We ran DFT-r2SCAN on I at a vacancy trap on the Ni sublattice of orthorhombic nickel monosilicide (Pnma, #62) (I coordination: 5 Ni + 4 Si, one Si atom shifted from Si site to Ni site) and found that its nearest I–Ni separation is 2.40 angstrom, its nearest I–Si separation is 2.79 angstrom and its off-centre distance of iodine from the closest ideal silicon site (vacated) is 0.15 angstrom.